Calculated properties

| Compound | Space group | Case | Functional | Remark | Result |
|---|---|---|---|---|---|
| Sr2TiRuO6 | P4/mmm | - | LDA (VWN) | doubtful | degree of spin polarisation around EF 12.74 %; largest local magnetic moment (spin contribution) 0.210 Bohr magnetons |
| HfRuTi₂O₈ | P2, #3 | - | PBE | doubtful: the average over energy may be far from the value at the Fermi level itself, and can even change the other way | degree of spin polarisation around EF -80.84 % |
| Mg₂LaNi₉ | R3̄m, #166 | biaxial ε∥ = +0.5%, (0001) plane | optB88-vdW | doubtful | degree of spin polarisation around EF -17.28 % |
| L10 NiFe | P4/mmm, #123 | at p = 10 GPa | PBE | doubtful | degree of spin polarisation around EF -31.21 % |